Relaxed structures from a DFT study of SiF3N(CH3)2 adsorbed on Si-terminated Mo5Si3(110)

They can include metastable forms and reference structures, such as a clean host or a free molecule. Learned potentials proposed many of the starting structures, and made any amorphous part.

A slab (C2F3H6Mo30NSi25), relaxed in rev-vdW-DF2 with the first 21 atoms held:
67
Lattice="10.0396 0 0 -0.743 10.012 0 0 0 25" pbc="T T F"
Si 9.141 0.834 6
Si 7.344 2.503 6
Si 5.547 4.172 6
Si 3.75 5.84 6
Si 1.953 7.509 6
Si 0.156 9.178 6
Mo 6.842 0.161 7.01
Mo 1.4 1.508 7.01
Mo 3.248 3.498 7.01
Mo 7.846 4.845 7.01
Mo -0.346 6.835 7.01
Mo 4.251 8.183 7.01
Si 4.121 0.834 7.129
Si 0.527 4.172 7.129
Si 6.973 7.509 7.129
Mo 8.93 2.409 8.058
Mo 5.758 2.597 8.058
Mo 5.335 5.746 8.058
Mo 2.164 5.935 8.058
Mo 1.741 9.083 8.058
Mo 8.61 9.272 8.058
Mo 5.003 0.016 9.433
Si 0.777 0.836 9.375
Si 7.466 0.834 9.378
Mo 3.241 1.652 9.432
Mo 1.408 3.354 9.433
Si 3.872 4.17 9.377
Si 7.224 4.172 9.377
Mo -0.353 4.99 9.433
Mo 7.854 6.691 9.433
Si 0.28 7.507 9.377
Si 3.626 7.512 9.378
Mo 6.091 8.327 9.433
Mo 8.948 2.427 10.726
Mo 5.744 2.58 10.725
Mo 5.355 5.767 10.716
Mo 2.148 5.916 10.727
Mo 1.758 9.101 10.725
Mo 8.591 9.251 10.717
Mo 6.84 0.158 11.737
Mo 1.404 1.512 11.731
Mo 3.245 3.494 11.736
Mo 7.85 4.848 11.736
Mo -0.348 6.832 11.736
Mo 4.254 8.185 11.738
Si 4.122 0.835 11.848
Si 0.528 4.172 11.852
Si 6.973 7.509 11.854
Si 9.141 0.828 12.748
Si 5.55 4.18 12.743
Si 3.757 5.841 12.747
Si 0.15 9.176 12.747
Si 7.348 2.505 12.757
Si 1.952 7.51 12.758
H 3.495 0.338 14.91
H 5.094 2.219 15.171
F 0.472 2.74 15.348
H 1.846 0.505 15.56
F 2.136 4.727 15.564
C 2.899 0.765 15.737
N 3.075 2.214 15.777
C 4.461 2.624 15.981
H 4.552 3.719 15.966
Si 1.789 3.26 16.072
H 3.228 0.29 16.679
H 4.859 2.251 16.942
F 1.383 3.436 17.603

A slab (C2F3H6Mo30NSi25), relaxed in rev-vdW-DF2 with the first 21 atoms held:
67
Lattice="10.0396 0 0 -0.743 10.012 0 0 0 25" pbc="T T F"
Si 9.141 0.834 6
Si 7.344 2.503 6
Si 5.547 4.172 6
Si 3.75 5.84 6
Si 1.953 7.509 6
Si 0.156 9.178 6
Mo 6.842 0.161 7.01
Mo 1.4 1.508 7.01
Mo 3.248 3.498 7.01
Mo 7.846 4.845 7.01
Mo -0.346 6.835 7.01
Mo 4.251 8.183 7.01
Si 4.121 0.834 7.129
Si 0.527 4.172 7.129
Si 6.973 7.509 7.129
Mo 8.93 2.409 8.058
Mo 5.758 2.597 8.058
Mo 5.335 5.746 8.058
Mo 2.164 5.935 8.058
Mo 1.741 9.083 8.058
Mo 8.61 9.272 8.058
Mo 5.002 0.017 9.432
Si 0.777 0.834 9.378
Si 7.466 0.833 9.376
Mo 3.24 1.652 9.433
Mo 1.408 3.353 9.433
Si 3.874 4.17 9.378
Si 7.22 4.175 9.377
Mo -0.354 4.99 9.433
Mo 7.853 6.691 9.433
Si 0.277 7.509 9.377
Si 3.627 7.511 9.376
Mo 6.092 8.327 9.433
Mo 8.949 2.429 10.716
Mo 5.742 2.58 10.725
Mo 5.352 5.765 10.727
Mo 2.145 5.914 10.716
Mo 1.757 9.101 10.725
Mo 8.592 9.254 10.727
Mo 6.838 0.157 11.733
Mo 1.402 1.51 11.738
Mo 3.246 3.496 11.738
Mo 7.848 4.849 11.736
Mo -0.35 6.833 11.736
Mo 4.255 8.187 11.733
Si 4.121 0.834 11.849
Si 0.527 4.172 11.854
Si 6.972 7.509 11.852
Si 9.141 0.841 12.748
Si 7.351 2.505 12.745
Si 3.743 5.84 12.748
Si 1.951 7.501 12.745
Si 5.548 4.173 12.758
Si 0.154 9.177 12.758
H 5.114 1.656 15.017
H 2.677 9.849 14.998
F 5.456 7.18 15.447
F 7.228 9.082 15.476
H 6.695 1.361 15.781
H 3.076 8.285 15.752
C 3.215 9.372 15.837
N 4.632 9.72 15.779
C 5.621 1.144 15.854
Si 5.841 8.588 16.078
H 5.239 1.573 16.799
H 2.751 9.714 16.78
F 6.138 8.288 17.615

A slab (C2F3H6Mo30NSi25), relaxed in rev-vdW-DF2 with the first 21 atoms held:
67
Lattice="10.0396 0 0 -0.743 10.012 0 0 0 25" pbc="T T F"
Si 9.141 0.834 6
Si 7.344 2.503 6
Si 5.547 4.172 6
Si 3.75 5.84 6
Si 1.953 7.509 6
Si 0.156 9.178 6
Mo 6.842 0.161 7.01
Mo 1.4 1.508 7.01
Mo 3.248 3.498 7.01
Mo 7.846 4.845 7.01
Mo -0.346 6.835 7.01
Mo 4.251 8.183 7.01
Si 4.121 0.834 7.129
Si 0.527 4.172 7.129
Si 6.973 7.509 7.129
Mo 8.93 2.409 8.058
Mo 5.758 2.597 8.058
Mo 5.335 5.746 8.058
Mo 2.164 5.935 8.058
Mo 1.741 9.083 8.058
Mo 8.61 9.272 8.058
Mo 5.002 0.016 9.431
Si 0.775 0.837 9.376
Si 7.466 0.833 9.378
Mo 3.241 1.653 9.431
Mo 1.408 3.355 9.433
Si 3.874 4.169 9.378
Si 7.221 4.174 9.378
Mo -0.354 4.989 9.433
Mo 7.852 6.691 9.433
Si 0.278 7.506 9.378
Si 3.627 7.51 9.378
Mo 6.091 8.327 9.433
Mo 8.946 2.428 10.724
Mo 5.743 2.58 10.723
Mo 5.352 5.764 10.726
Mo 2.148 5.915 10.723
Mo 1.758 9.102 10.722
Mo 8.591 9.252 10.72
Mo 6.835 0.156 11.736
Mo 1.406 1.514 11.734
Mo 3.244 3.495 11.737
Mo 7.85 4.849 11.737
Mo -0.351 6.835 11.739
Mo 4.256 8.184 11.737
Si 4.122 0.835 11.844
Si 0.526 4.173 11.852
Si 6.973 7.509 11.854
Si 9.138 0.831 12.742
Si 1.951 7.503 12.743
Si 0.16 9.184 12.75
Si 7.345 2.502 12.755
Si 5.547 4.17 12.754
Si 3.749 5.84 12.756
H 3.516 0.329 14.829
H 1.557 1.842 14.945
H 2.736 8.792 15.709
C 2.424 9.844 15.751
N 0.969 9.952 15.844
C 1.238 1.322 15.868
H 0.141 1.36 15.91
F 8.571 8.811 15.886
F 0.639 7.299 16.083
Si 0.009 8.705 16.462
H 3.665 0.317 16.611
H 1.648 1.874 16.733
F -0.159 8.706 18.045

A slab (C2F3H6Mo30NSi25), relaxed in rev-vdW-DF2 with the first 21 atoms held:
67
Lattice="10.0396 0 0 -0.743 10.012 0 0 0 25" pbc="T T F"
Si 9.141 0.834 6
Si 7.344 2.503 6
Si 5.547 4.172 6
Si 3.75 5.84 6
Si 1.953 7.509 6
Si 0.156 9.178 6
Mo 6.842 0.161 7.01
Mo 1.4 1.508 7.01
Mo 3.248 3.498 7.01
Mo 7.846 4.845 7.01
Mo -0.346 6.835 7.01
Mo 4.251 8.183 7.01
Si 4.121 0.834 7.129
Si 0.527 4.172 7.129
Si 6.973 7.509 7.129
Mo 8.93 2.409 8.058
Mo 5.758 2.597 8.058
Mo 5.335 5.746 8.058
Mo 2.164 5.935 8.058
Mo 1.741 9.083 8.058
Mo 8.61 9.272 8.058
Mo 5.002 0.016 9.433
Si 0.774 0.837 9.378
Si 7.468 0.832 9.377
Mo 3.24 1.653 9.433
Mo 1.408 3.354 9.434
Si 3.871 4.172 9.378
Si 7.221 4.174 9.376
Mo -0.354 4.989 9.432
Mo 7.853 6.691 9.433
Si 0.278 7.507 9.376
Si 3.629 7.509 9.377
Mo 6.092 8.327 9.432
Mo 8.946 2.426 10.725
Mo 5.738 2.577 10.716
Mo 5.352 5.764 10.727
Mo 2.148 5.917 10.725
Mo 1.76 9.105 10.717
Mo 8.593 9.254 10.727
Mo 6.839 0.157 11.736
Mo 1.402 1.51 11.738
Mo 3.246 3.496 11.738
Mo 7.849 4.849 11.732
Mo -0.35 6.832 11.733
Mo 4.255 8.185 11.736
Si 4.121 0.835 11.854
Si 0.527 4.172 11.85
Si 6.973 7.509 11.852
Si 7.336 2.501 12.744
Si 5.547 4.165 12.748
Si 1.954 7.517 12.745
Si 0.162 9.178 12.748
Si 9.14 0.834 12.758
Si 3.75 5.841 12.758
H 9.5 3.501 15.03
H 1.153 5.322 15.053
F 6.626 6.088 15.425
F 8.395 7.994 15.453
H 7.899 3.797 15.752
N 9.216 5.452 15.778
H 0.731 6.889 15.788
C 8.97 4.015 15.852
C 0.591 5.803 15.874
Si 7.998 6.579 16.062
H 9.329 3.591 16.808
H 1.028 5.465 16.832
F 7.667 6.862 17.595

A slab (C2F3H6Mo30NSi25), relaxed in rev-vdW-DF2 with the first 21 atoms held:
67
Lattice="10.0396 0 0 -0.743 10.012 0 0 0 25" pbc="T T F"
Si 9.141 0.834 6
Si 7.344 2.503 6
Si 5.547 4.172 6
Si 3.75 5.84 6
Si 1.953 7.509 6
Si 0.156 9.178 6
Mo 6.842 0.161 7.01
Mo 1.4 1.508 7.01
Mo 3.248 3.498 7.01
Mo 7.846 4.845 7.01
Mo -0.346 6.835 7.01
Mo 4.251 8.183 7.01
Si 4.121 0.834 7.129
Si 0.527 4.172 7.129
Si 6.973 7.509 7.129
Mo 8.93 2.409 8.058
Mo 5.758 2.597 8.058
Mo 5.335 5.746 8.058
Mo 2.164 5.935 8.058
Mo 1.741 9.083 8.058
Mo 8.61 9.272 8.058
Mo 5.002 0.016 9.433
Si 0.774 0.837 9.378
Si 7.468 0.832 9.377
Mo 3.24 1.653 9.433
Mo 1.408 3.354 9.434
Si 3.871 4.172 9.378
Si 7.222 4.173 9.376
Mo -0.354 4.989 9.432
Mo 7.853 6.691 9.433
Si 0.277 7.508 9.376
Si 3.629 7.509 9.377
Mo 6.092 8.327 9.432
Mo 8.946 2.426 10.724
Mo 5.739 2.577 10.717
Mo 5.352 5.764 10.727
Mo 2.148 5.917 10.725
Mo 1.76 9.105 10.717
Mo 8.593 9.254 10.727
Mo 6.84 0.157 11.736
Mo 1.402 1.51 11.738
Mo 3.246 3.496 11.738
Mo 7.849 4.849 11.732
Mo -0.35 6.832 11.733
Mo 4.255 8.186 11.736
Si 4.121 0.835 11.854
Si 0.527 4.172 11.85
Si 6.973 7.509 11.852
Si 7.337 2.501 12.745
Si 5.547 4.166 12.748
Si 1.955 7.517 12.744
Si 0.162 9.178 12.748
Si 9.14 0.835 12.758
Si 3.75 5.842 12.758
H 9.57 3.567 15.023
H 1.183 5.429 15.093
F 6.629 6.065 15.433
F 8.347 8.018 15.441
H 7.957 3.816 15.735
C 9.022 4.059 15.847
N 9.234 5.502 15.792
H 0.711 6.977 15.837
C 0.597 5.887 15.911
Si 7.987 6.599 16.065
H 9.383 3.632 16.801
H 1.03 5.551 16.872
F 7.651 6.892 17.595
